Calculated properties

compound & symmetry & case & method & ionization potential [eV] \\
\hline
monoclinic wolframite scandium niobate & - & (110) surface, 3.7 Å thin film & HSE12s & 8.31 \\
Na2LiRhH6 & Fm-3m & (110) surface, 10.2 Å film & r²SCAN & 5.68 \\
Fr$_{2}$HgF$_{2}$Cl$_{2}$ & I4/mmm, No. 139 & (001) surface, 8.0 Å thin film & HISS & 6.91 \\
Cd$_{4}$MnS$_{4}$Se & I$\bar{4}$, No. 82 & (100) surface, 13.8 Å thin film & PBEsol & 5.22 \\
ScCuO2 & - & (11-20) film, about 10 Å thick, with In for the outermost Sc & HSE06 & 4.99 \\
Sn$_{3}$Ge$_{4}$ (tin germanide) & C2/m, No. 12 & (001) surface, 12.8-Å-thick slab passivated with hydrogen & LDA & 4.34 \\
B$_{4}$CO$_{4}$ & - & slab model of the (110) surface, about 12 Å thick, orientation given in the ordered crystal's axes, with selenium in place of the outermost oxygen & HSE06 & 5.95 \\
ordered Cs$_{0.5}$Rb$_{0.5}$YSe$_{2}$ & P$\bar{6}$m2, No. 187 & (11$\bar{2}$0) surface, 8.4 Å thin film & PBEsol & 4.40 \\
BiNO$_{4}$ & Aem2, No. 39 & freestanding sheet, number of layers: 1 & rVV10 & 8.22 \\
AgGaTe$_{2}$ (silver gallium telluride) & R3m, No. 160 & (11$\bar{2}$0) surface, 8.9 Å thin film & PBEsol & 5.03 \\
KNaPH & P3m1 & (11-20) surface, 9.9 Å film & LDA & 3.27 \\
ordered Sn$_{0.5}$Ge$_{0.5}$Sb$_{2}$Te$_{4}$ & C2/m, No. 12 & freestanding sheet, number of layers: 1 & r2SCAN+rVV10 & 4.80 \\